First-principles data

When PtZnSn (F-43m) (wavelength: 633, thickness: 10) is calculated with PBEsol, the least plasma energy over polarisations is 7.94 eV, the ratio of the second-greatest to the greatest of the three principal plasma energies is 1, the reflectance at 633 nm is 81 %, the plasmonic quality −ε1/ε2 at 633 nm is 2.32, the lightness L* is 83 and the redness a* is 8.

We ran r2SCAN on intermetallic Cu3Al (Pmmn) (wavelength: 1240, thickness: 10) and found that its least plasma energy over polarisations is 7.58 eV.

We ran PBEsol on the platinum gallium germanide PtGaGe (F-43m) (wavelength: 300, thickness: 10) and found that its least plasma energy over polarisations is 6.75 eV, its ratio of the second-greatest to the greatest of the three principal plasma energies is 1, its reflectance at 300 nm is 53 %, its plasmonic quality −ε1/ε2 at 300 nm is 0.63, its lightness L* is 79 and its redness a* is 4.

When the barium magnesium bismuth arsenide BaMgBiAs (I4/mmm) is calculated with r2SCAN+rVV10, the least plasma energy over polarisations is 0.10 eV, the share of sunlight that a flat surface absorbs is 52 %, the plasmonic quality −ε1/ε2 at 555 nm is 0.00, the reflectance at 555 nm is 20 %, the transmittance of daylight through a film 10 nm thick is 68 % and the contrast of the reflectance between polarisations at 555 nm is 15 points.

We ran PBEsol on BaPt2Al2 (I4/mmm) (wavelength: 633, thickness: 10) and found that its least plasma energy over polarisations is 3.95 eV, its ratio of the second-greatest to the greatest of the three principal plasma energies is 1, its reflectance at 633 nm is 71 %, its plasmonic quality −ε1/ε2 at 633 nm is 1.05, its lightness L* is 84 and its redness a* is -1.

When Na2LuO2 (R-3m) is calculated with r2SCAN+rVV10, the least plasma energy over polarisations is 0.21 eV, the share of sunlight that a flat surface absorbs is 52 %, the plasmonic quality −ε1/ε2 at 633 nm is 0.00, the reflectance at 633 nm is 56 %, the transmittance of daylight through a film 10 nm thick is 95 % and the contrast of the reflectance between polarisations at 633 nm is 59 points.

When intermetallic Ba2CuHg (Fm-3m) is calculated with r2SCAN, the least plasma energy over polarisations is 4.65 eV, the share of sunlight that a flat surface absorbs is 42 %, the plasmonic quality −ε1/ε2 at 633 nm is 0.22, the reflectance at 633 nm is 41 % and the transmittance of daylight through a film 10 nm thick is 41 %.

We ran PBE on intermetallic BaSrAl4 (F-43m) (wavelength: 633, thickness: 10) and found that its least plasma energy over polarisations is 4.69 eV, its reflectance at 633 nm is 61 %, its plasmonic quality −ε1/ε2 at 633 nm is 0.34, its lightness L* is 83, its redness a* is -3 and its yellowness b* is 5.

We ran r2SCAN on intermetallic K2Ba2Pt (P-3m1) (wavelength: 633, thickness: 10) and found that its least plasma energy over polarisations is 2.71 eV, its width of the clear window above the lowest plasmon is 0.00 eV, its reflectance at 633 nm is 50 %, its plasmonic quality −ε1/ε2 at 633 nm is 0.75, its lightness L* is 72 and its redness a* is -2.

We ran r2SCAN on the strontium magnesium phosphide Sr2Mg7P (P-3) (wavelength: 850, thickness: 10) and found that its least plasma energy over polarisations is 0.46 eV, its ratio of the second-greatest to the greatest of the three principal plasma energies is 1, its reflectance at 850 nm is 83 %, its plasmonic quality −ε1/ε2 at 850 nm is 0.79, its lightness L* is 93 and its redness a* is -1.

We ran PBEsol on the palladium silicide Pd3Si (R-3c) (wavelength: 633, thickness: 10) and found that its least plasma energy over polarisations is 2.05 eV, its reflectance at 633 nm is 62 %, its plasmonic quality −ε1/ε2 at 633 nm is 0.23, its lightness L* is 81, its redness a* is 1 and its yellowness b* is 3.

When the potassium strontium niobium oxide KSrNb2O6 (Fm-3m) is calculated with r2SCAN, the least plasma energy over polarisations is 3.89 eV and the share of sunlight that a flat surface absorbs is 51 %.

When YHF (R-3m) is calculated with r2SCAN+rVV10, the least plasma energy over polarisations is 0.95 eV, the share of sunlight that a flat surface absorbs is 60 %, the plasmonic quality −ε1/ε2 at 633 nm is 0.00 and the reflectance at 633 nm is 37 %.

When NaMg2Au (Fm-3m) is calculated with r2SCAN, the least plasma energy over polarisations is 6.92 eV, the share of sunlight that a flat surface absorbs is 24 %, the plasmonic quality −ε1/ε2 at 633 nm is 2.62, the reflectance at 633 nm is 81 %, the transmittance of daylight through a film 10 nm thick is 62 % and the contrast of the reflectance between polarisations at 633 nm is 0 points.

We ran r2SCAN+rVV10 on BaZnI (P-3m1) and found that its least plasma energy over polarisations is 0.23 eV, its share of sunlight that a flat surface absorbs is 65 %, its plasmonic quality −ε1/ε2 at 633 nm is 0.00 and its reflectance at 633 nm is 41 %.

We ran r2SCAN on the lithium nickel antimonide Li2NiSb (F-43m) and found that its least plasma energy over polarisations is 5.37 eV, its share of sunlight that a flat surface absorbs is 49 %, its plasmonic quality −ε1/ε2 at 633 nm is 0.23, its reflectance at 633 nm is 29 %, its transmittance of daylight through a film 10 nm thick is 81 % and its contrast of the reflectance between polarisations at 633 nm is 0 points.

When the potassium calcium rhodium silicide K9Ca3Rh4Si4 (P4/mmm) is calculated with r2SCAN, the least plasma energy over polarisations is 2.55 eV, the share of sunlight that a flat surface absorbs is 40 %, the plasmonic quality −ε1/ε2 at 633 nm is 0.96, the reflectance at 633 nm is 54 %, the transmittance of daylight through a film 10 nm thick is 69 % and the contrast of the reflectance between polarisations at 633 nm is 34 points.

We ran r2SCAN on Cu9Al16 (Fm-3m) and found that its least plasma energy over polarisations is 6.63 eV, its share of sunlight that a flat surface absorbs is 33 %, its plasmonic quality −ε1/ε2 at 555 nm is 0.00, its reflectance at 555 nm is 46 %, its transmittance of daylight through a film 10 nm thick is 26 % and its contrast of the reflectance between polarisations at 555 nm is 0 points.

We ran r2SCAN+rVV10 on NaCu6Se4 (R-3m) and found that its least plasma energy over polarisations is 0.68 eV, its share of sunlight that a flat surface absorbs is 70 %, its plasmonic quality −ε1/ε2 at 633 nm is 0.00 and its reflectance at 633 nm is 30 %.

We ran r2SCAN on MoI2F6 (Cmmm) and found that its least plasma energy over polarisations is 0.12 eV, its share of sunlight that a flat surface absorbs is 54 %, its plasmonic quality −ε1/ε2 at 633 nm is 2.00, its reflectance at 633 nm is 35 % and its contrast of the reflectance between polarisations at 633 nm is 95 points.

When the lead thorium telluride PbThTe (I4/mmm) (wavelength: 1550, thickness: 10) is calculated with r2SCAN+rVV10, the least plasma energy over polarisations is 1.09 eV, the ratio of the second-greatest to the greatest of the three principal plasma energies is 1, the reflectance at 1550 nm is 73 %, the plasmonic quality −ε1/ε2 at 1550 nm is 1.17, the lightness L* is 73 and the redness a* is -4.

When intermetallic MgIn2 (I4/mmm) (wavelength: 633, thickness: 10) is calculated with PBEsol, the least plasma energy over polarisations is 8.16 eV, the ratio of the second-greatest to the greatest of the three principal plasma energies is 1, the reflectance at 633 nm is 91 %, the plasmonic quality −ε1/ε2 at 633 nm is 2.86, the lightness L* is 96 and the redness a* is 0.00.

We ran r2SCAN+rVV10 on PtBr2F (Immm) and found that its least plasma energy over polarisations is 1.58 eV, its share of sunlight that a flat surface absorbs is 56 %, its plasmonic quality −ε1/ε2 at 1550 nm is 3.13, its reflectance at 1550 nm is 42 % and its contrast of the reflectance between polarisations at 1550 nm is 82 points.

When NaSrSbI2 (P4/nmm) is calculated with r2SCAN, the least plasma energy over polarisations is 0.01 eV, the share of sunlight that a flat surface absorbs is 54 %, the plasmonic quality −ε1/ε2 at 1064 nm is 2.83, the reflectance at 1064 nm is 64 % and the contrast of the reflectance between polarisations at 1064 nm is 71 points.

We ran r2SCAN+rVV10 on CsI3Br (P-6m2) and found that its least plasma energy over polarisations is 0.17 eV, its share of sunlight that a flat surface absorbs is 63 %, its plasmonic quality −ε1/ε2 at 633 nm is 5.22 and its reflectance at 633 nm is 38 %.

When the lithium niobium rhodium telluride Li19Nb3Rh2Te5 (P4mm) (wavelength: 633, thickness: 10) is calculated with r2SCAN, the least plasma energy over polarisations is 0.00 eV, the ratio of the second-greatest to the greatest of the three principal plasma energies is 1, the reflectance at 633 nm is 25 %, the plasmonic quality −ε1/ε2 at 633 nm is 0.00, the lightness L* is 55 and the redness a* is 3.

We ran r2SCAN on ZnC2 (P-3m1) (wavelength: 633, thickness: 10) and found that its least plasma energy over polarisations is 0.33 eV, its reflectance at 633 nm is 37 %, its plasmonic quality −ε1/ε2 at 633 nm is 0.00, its lightness L* is 60, its redness a* is 17 and its yellowness b* is -9.

When intermetallic YPt2Al2 (I4/mmm) (wavelength: 633, thickness: 10) is calculated with PBEsol, the least plasma energy over polarisations is 5.16 eV, the ratio of the second-greatest to the greatest of the three principal plasma energies is 1, the reflectance at 633 nm is 68 %, the plasmonic quality −ε1/ε2 at 633 nm is 0.97, the lightness L* is 82 and the redness a* is -1.

When the silver oxide Ag44O15 (P-42m) (wavelength: 555, thickness: 200) is calculated with r2SCAN, the least plasma energy over polarisations is 0.35 eV, the ratio of the second-greatest to the greatest of the three principal plasma energies is 1, the reflectance at 555 nm is 12 %, the plasmonic quality −ε1/ε2 at 555 nm is 0.00, the lightness L* is 45 and the redness a* is 17.

We ran PBEsol on Sc4Pt3 (P4/mmm) (wavelength: 633, thickness: 10) and found that its least plasma energy over polarisations is 3.94 eV, its reflectance at 633 nm is 64 %, its plasmonic quality −ε1/ε2 at 633 nm is 0.91, its lightness L* is 76, its redness a* is 2 and its yellowness b* is 31.

When As3P (R3m) (wavelength: 633, thickness: 10) is calculated with PBEsol, the least plasma energy over polarisations is 2.69 eV, the ratio of the second-greatest to the greatest of the three principal plasma energies is 0.99, the reflectance at 633 nm is 67 %, the plasmonic quality −ε1/ε2 at 633 nm is 0.00, the lightness L* is 85 and the redness a* is 3.

When intermetallic RePt6Cu2 (P-3m1) (wavelength: 633, thickness: 10) is calculated with PBEsol, the least plasma energy over polarisations is 3.66 eV, the reflectance at 633 nm is 71 %, the plasmonic quality −ε1/ε2 at 633 nm is 0.67, the lightness L* is 86, the redness a* is 0.00 and the yellowness b* is 2.